Computed values

Calculations on the (010) surface of Ta3W2C5 [Immm] (8.8 Å film) with HSE yield a calculated electronic band gap of 0.00 eV.
Calculations on a (001) film of SrPd5Bi2 (about 12 Å thick (on the ordered crystal's own axes), with Sb for the outermost Bi) with GGA-PBEsol yield a WF of 4.68 eV.
With r²SCAN, we obtain for the (100) surface of Cd2Zn3Se5 [I-4m2] (4.1 Å film) an EA of 3.45 eV.
With HSE, we obtain for Ba2In2O5 [C2/m] an a-axis lattice constant of 11.87 Å, a b-axis length of 4.312 Å, a lattice parameter c of 6.372 Å and an angle β between the conventional lattice vectors a and c of 108.3 degrees.
Calculations on FeCuO3 [R-3] with r²SCAN (remark: not the ground state) yield a mean atomic volume of 9.3 Å3/atom.
Calculations on Al10Pt4NbTa [Cmmm] with GGA-PBEsol (remark: doubtful: the cells may differ in a second way, such as a distortion that only some of them made, so their differences needn't come from the stated change) yield a NbPt2Al5–TaPt2Al5 mixing energy (I4/mmm endmembers as reference) of 4.637 meV atom⁻¹.
Calculations on a neutral yttrium vacancy defect (next to 2 Al and 5 Ga) in AlGa3Y4 [Pmm2] (32-atom supercell, elemental reference states) with r²SCAN yield a formation energy of 3.56 eV.
With GGA-PBEsol, we obtain for a (001) slab of RhCaP [P213] (thickness t = 6.1 Å) a surface energy σ of 1.41 J/m^2.
Calculations on a neutral silicon-on-niobium antisite (site 1 of 3) in Nb10Si6C [P-31m] (34-atom supercell, elemental reference states) with LDA (remark: doubtful: it includes the strain energy of another functional's geometry) yield a formation energy of 1.55 eV.
Calculations on a (11-20) slab of Au3Sr [R-3m] (thickness t = 4.7 Å) with vdW-DF3-opt1 yield a mean density of states in a window of roughly ±0.2 eV centred on EF of 0.291 states/eV per atom.
With r²SCAN+SOC, we obtain for a (110) slab of Zn2AuLa3 [P4/mmm] (thickness t = 7.9 Å) a WF of 3.07 eV.
With r²SCAN+D3(BJ)-ATM+SOC, we obtain for a neutral mercury vacancy defect (site 2 of 2) in Zn3Hg2CdTe6 [Cm] (36-atom supercell, elemental reference states) (remark: doubtful: it includes the strain energy of another functional's geometry) a formation energy of 1.79 eV.
Calculations on a (001) slab of ZnTi2O [Cmcm] (thickness t = 4.1 Å) with GGA-PBEsol yield a WF of 3.49 eV.
Calculations on GaScN2 [R-3m] with LAK (remark: doubtful: it includes the strain energy of another functional's geometry) yield a formation enthalpy of -1.10 eV atom⁻¹.
Calculations on an antimony-for-silicon substitution in FeSi2 [P4/mmm] (1 out of 36) with OFR2 (remark: doubtful: it includes the strain energy of another functional's geometry) yield a ΔE_sub of 2.31 eV.
Calculations on a zinc-for-copper substitution (next to 6 Ag and 6 Cu) in Cu4Ag3Co [R3m] (with 25% zinc) with r²SCAN yield a mean density of states in a window of roughly ±0.4 eV centred on EF of 0.394 states/eV per atom, a spin polarization near the Fermi level of -32.09 %, a net μ_spin per cell of 1.966 Bohr magnetons and a highest spin magnetic moment among all atomic sites of 2.062 Bohr magnetons.
Calculations on Ni5Pt3Fe4 [P4/mmm] with GGA-PBEsol yield a mean density of states in a window of roughly ±0.4 eV centred on EF of 1.121 states/eV per atom, a spin polarization near the Fermi level of -28.19 % and a highest spin magnetic moment among all atomic sites of 2.728 Bohr magnetons.
Calculations on a neutral yttrium vacancy defect (next to 4 Pd and 4 Zn) in ZnPd2Y3 [P-3m1] (36-atom supercell, elemental reference states) with GAM (remark: doubtful: it includes the strain energy of another functional's geometry) yield a formation energy of 2.71 eV.
With r²SCAN, we obtain for Al substituting for Ga (next to 4 Cu, 9 Ga and 1 Sc) in ScCu5Ga7 [Cm] (1 in 14) a ΔE_sub of -0.10 eV.
With HISS, we obtain for a neutral hydrogen interstitial defect in Sn2Ru3S2 [R-3m] (periodic cell with 28 atoms) a mean density of states in a window of roughly ±0.4 eV centred on EF of 0.473 states/eV per atom.
Calculations on a (11-20) slab of HgCs4P2 [R-3m] (thickness t = 15.3 Å) with GGA-PBEsol yield a surface energy σ of 0.23 J/m^2.
With HSE, we obtain for an indium-for-thallium substitution in ZnTl2MgF6 [P4/mmm] (with 12.5% indium) a calculated widest gap in the density of states around EF of 3.929 eV and a calculated highest occupied to lowest unoccupied eigenvalue gap of 3.929 eV.
With vdW-DF3-opt1, we obtain for the (110) surface of BaB6 [Pm-3m] (6.0 Å film) (remark: doubtful) a WF of 4.63 eV. In experiments on BaB6 (Pm-3m), the work function is 3.5 eV (thermionic).
With r²SCAN+SOC, we obtain for a (001) slab of La2AsSe [I41/amd] (thickness t = 9.1 Å) a mean density of states in a window of roughly ±0.2 eV centred on EF of 0.419 states/eV per atom.